Simulation summary

| Compound | Symmetry | Functional | Theoretical minimum direct band gap [eV] |
|---|---|---|---|
| Zn5S4Se | I-4 | DSH | 3.752 |